We ran r²SCAN on TaNb3In10 (Amm2) and found that its mass density is 8.82 g cm⁻³, its energy relative to the most stable decomposition products is 0 meV/atom, its cohesive energy is 3.76 eV/atom and its electronic DOS g(EF) is 0.44 per eV per atom. We ran vdW-DF-cx on monoclinic Nd₂NI₃ (C2/m) and found that its mass density is 5.93 g cm⁻³ and its energy relative to the most stable decomposition products is 27 meV/atom. We ran GGA-PBEsol on Li4MgPd4Cu (Cmmm) and found that its mass density is 6.52 g cm⁻³, its energy relative to the most stable decomposition products is 34 meV/atom and its electronic DOS g(EF) is 0.24 per eV per atom. When rhombohedral GdIn₁₇GeSe₈S₉ (R3m) is calculated with r²SCAN+rVV10, the mass density is 4.58 g cm⁻³, the energy relative to the most stable decomposition products is 197 meV/atom and the cohesive energy is 3.41 eV/atom. We ran r²SCAN on tetragonal Mg₂FeIr₅B₂ (P4/mbm) and found that its mass density is 14.07 g cm⁻³, its energy relative to the most stable decomposition products is -52 meV/atom, its cohesive energy is 6.10 eV/atom and its electronic DOS g(EF) is 0.27 per eV per atom. We ran r²SCAN+rVV10 on triclinic HgVO₃ (P1) and found that its mass density is 7.08 g cm⁻³ and its cohesive energy is 4.71 eV/atom. When rhombohedral RbHf₃TiN₅ (R3m) is calculated with r²SCAN, the mass density is 9.61 g cm⁻³, the energy relative to the most stable decomposition products is 57 meV/atom and the electronic DOS g(EF) is 0.04 per eV per atom. When Zn3Ni2F14 (R-3) is calculated with r²SCAN+rVV10, the mass density is 4.39 g cm⁻³, the energy relative to the most stable decomposition products is 93 meV/atom and the cohesive energy is 3.51 eV/atom. When Ni2CuZn2Pb (P4/nmm) is calculated with r²SCAN, the mass density is 9.45 g cm⁻³, the cohesive energy is 3.17 eV/atom and the electronic DOS g(EF) is 0.452 per eV per atom. When GeS2 (P63mc) is calculated with vdW-DF-cx, the mass density is 3.88 g cm⁻³ and the energy relative to the most stable decomposition products is 61 meV/atom. When GeS2 (orthorhombic, Fdd2) is measured, the density is 2.94 g/cm³ (287 K). When hexagonal PdTa₄S₈ (P6₃/mmc) is calculated with r²SCAN, the mass density is 7.49 g cm⁻³, the energy relative to the most stable decomposition products is -10 meV/atom, the cohesive energy is 5.72 eV/atom and the electronic DOS g(EF) is 0.46 per eV per atom. We ran r²SCAN on LuCuSe2 (P63mc) and found that its mass density is 7.37 g cm⁻³, its energy relative to the most stable decomposition products is 19 meV/atom and its cohesive energy is 4.67 eV/atom. When LuCuSe2 (trigonal, P-3) is measured, the density is 7.35 g/cm³ (X-ray). We ran r²SCAN+rVV10 on rhombohedral BHS (R3m) and found that its mass density is 1.90 g cm⁻³, its energy relative to the most stable decomposition products is 34 meV/atom and its cohesive energy is 4.29 eV/atom. We ran r²SCAN on HfZnSi (Pnma) and found that its mass density is 9.50 g cm⁻³, its energy relative to the most stable decomposition products is 67 meV/atom, its cohesive energy is 4.67 eV/atom and its electronic DOS g(EF) is 0.15 per eV per atom. When orthorhombic ZrTaGa₄ (Pmmm) is calculated with r²SCAN, the mass density is 9.10 g cm⁻³, the cohesive energy is 4.56 eV/atom and the electronic DOS g(EF) is 0.313 per eV per atom. We ran r²SCAN on CsNaSc2Ir10Ge4 (P4/mmm) and found that its mass density is 12.27 g cm⁻³, its energy relative to the most stable decomposition products is 112 meV/atom, its cohesive energy is 5.79 eV/atom and its electronic DOS g(EF) is 0.46 per eV per atom. We ran r²SCAN+rVV10 on hexagonal Mo₃As₄ (P6₃/m) and found that its mass density is 7.18 g cm⁻³, its energy relative to the most stable decomposition products is 77 meV/atom, its cohesive energy is 4.56 eV/atom and its electronic DOS g(EF) is 0.37 per eV per atom. We ran r²SCAN on tetragonal Y₁₆HfN₁₉ (P4mm) and found that its mass density is 5.80 g cm⁻³, its energy relative to the most stable decomposition products is 46 meV/atom, its cohesive energy is 6.35 eV/atom and its electronic DOS g(EF) is 0.11 per eV per atom. When SrNiO3 (Pnma) is calculated with r²SCAN+U, the mass density is 5.36 g cm⁻³ and the energy relative to the most stable decomposition products is -48 meV/atom. When α-CsCl (Pm3̄m) is calculated with r²SCAN+rVV10, the mass density is 4.10 g cm⁻³, the energy relative to the most stable decomposition products is -361 meV/atom and the cohesive energy is 3.39 eV/atom. Experimentally, it has a density of 3.988 g/cm³ (CsCl structure, 298 K, X-ray density, X-ray diffraction) and a cohesive energy of 648 kJ/mol, or 3.36 eV per atom (heats of formation). We ran r²SCAN on Y6Si3N10 (R-3c) and found that its mass density is 4.38 g cm⁻³, its energy relative to the most stable decomposition products is 580 meV/atom and its cohesive energy is 5.71 eV/atom. When trigonal RaPb₂TeSe₂ (P3̄m1) is calculated with r²SCAN+rVV10, the mass density is 7.54 g cm⁻³, the energy relative to the most stable decomposition products is 24 meV/atom and the cohesive energy is 3.74 eV/atom. We ran r²SCAN+rVV10 on orthorhombic NaLi₃TiTeSe₃ (P2₁2₁2₁) and found that its mass density is 3.40 g cm⁻³, its energy relative to the most stable decomposition products is 35 meV/atom and its cohesive energy is 3.66 eV/atom. We ran r²SCAN+rVV10 on triclinic ZnIn₃Al₃SnN₈ (P1) and found that its mass density is 5.84 g cm⁻³, its energy relative to the most stable decomposition products is 19 meV/atom and its cohesive energy is 4.62 eV/atom. We ran r²SCAN+rVV10 on orthorhombic Hf₃AgTe (Cmcm) and found that its mass density is 11.86 g cm⁻³, its energy relative to the most stable decomposition products is 221 meV/atom, its cohesive energy is 5.34 eV/atom and its electronic DOS g(EF) is 0.79 per eV per atom. When orthorhombic Li₄Ta₃Mo₄Re₃N₁₆ (Amm2) is calculated with GGA-PBEsol, the mass density is 9.83 g cm⁻³ and the energy relative to the most stable decomposition products is -45 meV/atom. We ran r²SCAN+rVV10 on tetragonal LaAgOS (P4/nmm) and found that its mass density is 6.62 g cm⁻³, its energy relative to the most stable decomposition products is -28 meV/atom and its cohesive energy is 5.59 eV/atom. Measurements on it find a density of 6.3 g/cm³ (directly measured, not from X-ray cell, measured density). We ran r²SCAN on telluropalladinite (Pd₉Te₄) and found that its mass density is 10.29 g cm⁻³, its energy relative to the most stable decomposition products is 7 meV/atom, its cohesive energy is 3.85 eV/atom and its electronic DOS g(EF) is 0.36 per eV per atom. Experiment gives it a density of 10.62 g/cm³ (telluropalladinite, calculated from X-ray cell). When trigonal ScRh₃Ga₂ (P3̄m1) is calculated with r²SCAN, the mass density is 9.50 g cm⁻³, the energy relative to the most stable decomposition products is 3 meV/atom, the cohesive energy is 5.28 eV/atom and the electronic DOS g(EF) is 0.24 per eV per atom. We ran r²SCAN+D4 on triclinic Ti₂Nb₄N₃Cl₅F (P1̄) and found that its mass density is 4.80 g cm⁻³, its energy relative to the most stable decomposition products is 110 meV/atom and its electronic DOS g(EF) is 0.33 per eV per atom. When rhombohedral Ti₂Ga₂O (R3̄m) is calculated with r²SCAN, the mass density is 6.10 g cm⁻³, the energy relative to the most stable decomposition products is 229 meV/atom, the cohesive energy is 4.77 eV/atom and the electronic DOS g(EF) is 0.71 per eV per atom. We ran r²SCAN+rVV10 on rhombohedral Rh₄Sb₃Te₅ (R3) and found that its mass density is 8.82 g cm⁻³, its energy relative to the most stable decomposition products is 10 meV/atom, its cohesive energy is 4.22 eV/atom and its electronic DOS g(EF) is 0.38 per eV per atom.